DFT results

1. TaNbW2Co12 in Fmm2: PBEsol magnetic moment 0.3 μB per atom
2. NpO2F2 in R-3m: HSE12s magnetic moment 0.2 μB per atom
3. Ti$_{5}$RuFe$_{4}$ in #123, (110)-oriented surface, film thickness 6.3 Å: PBEsol magnetic moment 0.2 μB per atom
4. FeCoNi$_{3}$ in #63, (001)-oriented surface, film thickness 3.5 Å: HISS (remark: doubtful: the cells may be in different spin or electronic states, so their differences needn't come from the stated change) magnetic moment 1.6 μB per atom
5. Cr$_{3}$Rh$_{7}$ in #12, (100)-oriented surface, film thickness 13.2 Å: r2SCAN (remark: not the ground state; doubtful: a reported test of magnetic order or of stability may not show what is said of it) magnetic moment 0.6 μB per atom
6. PrIrGe in #62: HSE12s magnetic moment 0.7 μB per atom
7. NiAsO$_{4}$ in #109, (100)-oriented surface, film thickness 9.3 Å: HISS magnetic moment 0.2 μB per atom
8. KOsOCl$_{4}$ in #12, two-dimensional crystal, 2L: rVV10 (remark: doubtful) magnetic moment 0.1 μB per atom
9. HfNbMnCo in #216: TASK magnetic moment 0.6 μB per atom
10. TmIn$_{3}$ in #221, (111)-oriented surface, film thickness 5.3 Å: LDA magnetic moment 0.4 μB per atom
11. Ta$_{2}$VFe$_{3}$ in #194: PBEsol magnetic moment 0.4 μB per atom
12. MnGaSn, film with its surfaces parallel to the (001) planes, around 12 Å in thickness: PBEsol magnetic moment 0.8 μB per atom
13. Hf3Cr2FeAu3Si6 in F222: SOGGA magnetic moment 0.3 μB per atom
14. Y2CoAg in P4/mmm, (110) surface, 4.7 Å film: LDA+SOC magnetic moment 0.1 μB per atom
15. MnFeCo$_{6}$Ni$_{6}$ in #174: HSE06 magnetic moment 1.6 μB per atom
16. UBiTe in #129, (100)-oriented surface, film thickness 6.5 Å: vdW-DF2 magnetic moment 0.8 μB per atom
17. Fe$_{4}$Ge, film with its surfaces parallel to the (110) planes, approximately 9 Å thick, with Os on the outermost Fe sites: HSEsol magnetic moment 1.8 μB per atom
18. SrNiF$_{4}$ in #36, (010)-oriented surface, film thickness 14.3 Å: LDA (remark: not the ground state) magnetic moment 0.3 μB per atom
19. Ba$_{2}$UMnS$_{5}$O in #107: r2SCAN magnetic moment 0.5 μB per atom
20. Fe$_{5}$Co in #2: TM magnetic moment 2.4 μB per atom
21. Fe$_{2}$Ni$_{7}$ in #162, (0001)-oriented surface, film thickness 6.0 Å: BEEF-vdW magnetic moment 1.1 μB per atom
22. CoIn$_{2}$ in #70, (100)-oriented surface, film thickness 7.7 Å: r2SCAN magnetic moment 0.4 μB per atom
23. TiMnO$_{4}$ in #13: r2SCAN (remark: not the ground state) magnetic moment 0.5 μB per atom
24. MnIr$_{3}$Al$_{2}$ in #164, (10$\bar{1}$0)-oriented surface, film thickness 11.0 Å: optB88-vdW magnetic moment 0.6 μB per atom